Computed values

Q: What does PET-OMat-S (machine-learned potential) give for Al2 As5 In4 N1 in #156 (ε_biax = -2% in the (0001) plane)?
A: The volume is 24.4 Å³/atom.

Q: What does DFT-PBEsol give for B1 In3 N2 P2 in #156 (ε_biax = -2.4% in the (0001) plane)?
A: The volume is 16.2 Å³/atom.

Task: estimate the LDA+U result for Br6 Cr1 Cs2 Li1 in #164 (spiral magnetic structure, 120° turn angle).
Answer: magnetic moment 0.00 μB/atom

Task: estimate the DFT-HSE06 result for Bi2 K1 Tl1 Zn2 in #164 (remark: doubtful: it includes the strain energy of another functional's geometry).
Answer: formation energy -0.17 eV/atom

Q: What does DFT-PBEsol give for Fe4 Mn1 in #12 (ε_biax = +3.6% in the (001) plane)?
A: The volume is 11.5 Å³/atom.

Task: estimate the DFT-r2SCAN result for Sc2 Se2 Te1 in #71 (biaxially strained by +1% in the (001) plane, cell otherwise fixed).
Answer: calculated smallest direct gap 1.548 eV

Q: What does PBEsol+DMFT give for thallium manganese fluoride in #221 (+2% strain along [001], no Poisson relaxation)?
A: The largest lasting moment of a d shell in the paramagnet is 4.906 μB and the largest instantaneous moment of a d shell is 4.916 μB.

Task: estimate the mBEEF result for Co3 Ir1 Ta1 W1 in #160 (remark: doubtful: it includes the strain energy of another functional's geometry).
Answer: formation energy -0.08 eV/atom

Q: What does DFT-r2SCAN give for Cd1 O10 V4 in #38?
A: The lattice constant a is 11.31 Å, the lattice constant b is 3.605 Å, the lattice constant c is 10.83 Å, the density is 3.582 g/cm³, the mean distance to the nearest neighbour is 1.758 Å and the shortest distance from Cd to its first shell of neighbours is 2.201 Å.

Task: estimate the DFT-PBEsol result for S4 Sc4 Se1 in #12.
Answer: density of states within about 0.2 eV of the Fermi level 0.420 states/eV per atom

Task: estimate the PBEsol+D3(BJ) result for Ag2 Cu7 in #162 (remark: doubtful: it includes the strain energy of another functional's geometry).
Answer: formation energy 0.11 eV/atom

When InSb (F-43m) is measured, the band gap is 0.18 eV (sphalerite, at Γ).
Q: What does DFT-HSE06 give for zinc-blende InSb in F-43m?
A: The calculated smallest direct gap is 0.334 eV.

Q: What does DFT-PBEsol give for Ag2 Cs2 Se4 Zr1 in #1?
A: The formation energy is -0.88 eV/atom.

Task: estimate the vdW-DF-C09 result for Ag1 Al4 Co1 Ni1 Pt1 in #47.
Answer: density of states within about 0.2 eV of the Fermi level 0.444 states/eV per atom, spin polarisation near the Fermi level -7.19 % and largest spin moment on one atom 0.283 μB

Q: What does rev-vdW-DF2 give for As2 Te5 in #12 (ε_biax = +2% in the (100) plane)?
A: The density of states within about 0.2 eV of the Fermi level is 0.207 states/eV per atom, the energy relative to the unstrained cell is 6.309 meV/atom and the mean in-plane stress, positive in tension is 1.583 GPa.

Task: estimate the DFT-PBEsol result for Bi1 Cs1 Zn1 in #129.
Answer: volume 34.6 Å³/atom

Task: estimate the DFT-r2SCAN result for Ta1 Zn7 in #225 (-1.5% uniaxial strain parallel to [111]) (remark: doubtful).
Answer: energy relative to the unstrained cell 1.699 meV/atom

Q: What does MS1 give for Au2 Mn1 Sn1 in #225 (-0.75% uniaxial strain parallel to [111])?
A: The magnetic moment is 1.08 μB/atom.

Task: estimate the DFT-r2SCAN result for Al6 Rh5 Ru1 in #65.
Answer: volume 13.2 Å³/atom

Q: What does SevenNet-0 (machine-learned potential) give for BaBi2O6 in C2/c?
A: The bulk modulus is 72 GPa.

Q: What does DFT-PBEsol give for Mg1 N2 Ti1 in #166?
A: The calculated band gap is 0.29 eV.

As measured, unstrained FeGe (hexagonal, P6/mmm) has an ordered moment of 1.67 μB (for Fe, 4.2 K).
Q: What does rMS-RPBEl give for hexagonal iron germanide in #191 (+2.4% uniaxial strain parallel to [11-20])?
A: The density of states within about 0.2 eV of the Fermi level is 0.654 states/eV per atom, the spin polarisation near the Fermi level is -40.71 % and the largest spin moment on one atom is 1.625 μB.

Q: What does PET-OMat-S (machine-learned potential) give for Pd8Ni3Pt in P1 (-0.8% uniaxial strain along [100])?
A: The energy relative to the unstrained cell is 0.214 meV/atom and the uniaxial stress, positive in tension is -0.610 GPa.

Task: estimate the WC result for LaSH in P-6m2 (at 6 GPa).
Answer: hole mass (harmonic mean over directions) 0.407 m_e

Task: estimate the HSE06+D3(BJ) result for C12H16Cl4N2O6Pt in P-1 (at 8 GPa) (remark: doubtful: the cell isn't fully relaxed; without LO-TO splitting).
Answer: highest zone-center phonon 3735 cm-1

Q: What does rev-vdW-DF2 give for Mo4 S3 in #166 (with the lattice vectors of Bi4S3)?
A: The density of states within about 0.2 eV of the Fermi level is 0.779 states/eV per atom.

When InSe (hexagonal) is measured, the hole mass is 0.5 m_e (in the basal plane).
Q: What does r2SCAN+D3(BJ) give for indium monoselenide in #12 (remark: doubtful: it relaxed to a cell whose proportions differ from the given one's by over 8%)?
A: The hole mass (harmonic mean over directions) is 0.316 m_e.

Task: estimate the DFT-PBEsol result for spinel ZnGa2O4 in Fd-3m (+1% biaxial strain in the (001) plane).
Answer: energy relative to the unstrained cell 1.325 meV/atom and mean in-plane stress, positive in tension 2.206 GPa

Q: What does MS-B86bl give for Cr1 Ta7 in #166?
A: The volume is 17.0 Å³/atom.

Q: What does DFT-PBEsol give for Fe3 Ge5 Se2 Te6 in #8?
A: The volume is 22.3 Å³/atom.

Q: What does DFT-r2SCAN give for Sn6NO in R-3?
A: The density of states within about 0.2 eV of the Fermi level is 0.518 states/eV per atom.

Task: estimate the DFT-PBEsol result for InAu2Sb in Pm.
Answer: calculated band gap 0.00 eV